Computed values

| formula | case | theory | remark | result |
|---|---|---|---|---|
| Ge(111) surface covered with adsorbed fluorine | reaction H2(g) + F* → H* + HF(g) (exchange with a surface group; the two bonds swap partners) at a surface Ge atom, slab model with a 1.25 nm² lateral cell | r2SCAN+rVV10 | - | TS distance between the H and Ge atoms that become bonded 1.83 Å; TS distance between the H and F atoms that become bonded 1.33 Å; d(H–H) at the TS (bond cleaved) 0.91 Å; transition-state interatomic distance of the Ge–F bond broken in the reaction 2.08 Å; lower limit of the transition-state imaginary frequency 1072 cm⁻¹ |
| Ge monolayer on Si(001)-(2×1), bare except at the reaction site | reaction GeH3* → GeH2* + H* (decomposition of an adsorbed fragment; the group's H moves to a surface Ge atom that is three or more bonds from its site, and its Ge atom bonds to a surface Ge atom that is two bonds from its site) at the two atoms of one dimer (Ge-GeH3 and Ge-H), slab model with a 2.36 nm² lateral cell | r2SCAN+rVV10 | - | TS distance between the H and Ge atoms that become bonded 1.65 Å; d(Ge–Ge) at the TS (bond formed) 3.27 Å; transition-state interatomic distance of the Ge–H bond broken in the reaction 2.28 Å; lower limit of the transition-state imaginary frequency 255 cm⁻¹ |
| methylated a-SiO<sub>2</sub> (SiOCH model) with 2.8 Si-CH<sub>3</sub> and 1.4 OH per nm² | reaction O-H* + Ge2H6 → O-GeH3* + GeH4, 1.45 nm² of surface per supercell | r2SCAN+rVV10 | one patch of a glass that a learned potential made; the slab may have a lower form | H–Ge separation at the saddle point for the bond that forms 2.09 Å; Ge–O separation at the saddle point for the bond that forms 2.05 Å; O–H separation at the saddle point for the bond that breaks 1.05 Å; transition-state distance of the cleaved Ge-Ge bond 2.94 Å; lower limit of the transition-state imaginary frequency 306 cm⁻¹ |
| Ge(001)-(2×1), bare except at the reaction site | reaction GeH3* → GeH2* + H* (decomposition of an adsorbed fragment; the group's H moves to a surface Ge atom that is three or more bonds from its site, and its Ge atom bonds to a surface Ge atom that is two bonds from its site) at the two atoms of one dimer (Ge-GeH3 and Sn-H), slab model with a 2.56 nm² lateral cell | r2SCAN+rVV10 | the saddle covers only part of the step | TS distance between the H and Ge atoms that become bonded 1.62 Å; d(Ge–Ge) at the TS (bond formed) 4.26 Å; transition-state interatomic distance of the Ge–H bond broken in the reaction 2.48 Å; lower limit of the transition-state imaginary frequency 225 cm⁻¹ |